Calculated properties

Co3Ni3Cu (P63/m)
functional: PBEsol
remark: without LO-TO splitting
highest optical phonon frequency at Γ: 302 cm-1

Ga4Al4TeSe7 (P3m1), Hg substituting for Ga (site 2 of 4), 1 in 16
functional: LDA
remark: doubtful: it includes the strain energy of another functional's geometry
ΔE_sub: 1.26 eV

CaAl2B2O7 (R32), Zn substituting for Al, 1 in 8
functional: HISS
net magnetic moment of the simulation cell (spin only): 1 Bohr magnetons

Sr2Pt2Pd2P3(100) surface (I-4m2), 4.2 Å slab
functional: HSE06
remark: doubtful: it includes the strain energy of another functional's geometry
surface formation energy: 1.16 J/m^2

Zr2Nb2C3 (C2/m)
functional: rVV10
density of electronic states g(E) within roughly 0.4 eV on either side of the Fermi level: 0.330 states/eV per atom

Zr2PtNi2(100) surface (P4/mbm), 10.3 Å slab
functional: HSE06
density of electronic states g(E) within roughly 0.2 eV on either side of the Fermi level: 0.478 states/eV per atom

Mg5GaSn (P4/mmm), Si_{Ga}, substitution level 1/8
functional: PBEsol
ΔE_sub: 0.19 eV

ilmenite CdSnO3 (R-3), Er substituting for Cd, 1 in 8
functional: PBEsol
unit cell dimension a: 5.497 Å
cell length c: 15.04 Å
mean distance between the dopant and its 6 nearest neighbours: 2.304 Å
volume change per atom: 1.098 %